DFT results

According to PBEsol, ordered Mo₀.₅W₀.₅B₄ (C2/m, #12) (ε_[001] = +1.2%, uniaxial) has a density of states N(E) averaged over approximately E_F ± 0.2 eV of 0.098 states/eV per atom, an energy relative to the unstrained structure of 2.378 meV/atom and an axial stress under uniaxial loading (tensile positive) of 7.548 GPa. At the PBEsol level, AuCo4In3 (P-6m2) shows a density of states N(E) averaged over approximately E_F ± 0.2 eV of 1.083 states/eV per atom, an electron spin polarization in an energy window around E_F of -64.95 % and a largest local magnetic moment (spin contribution) of 1.897 Bohr magnetons.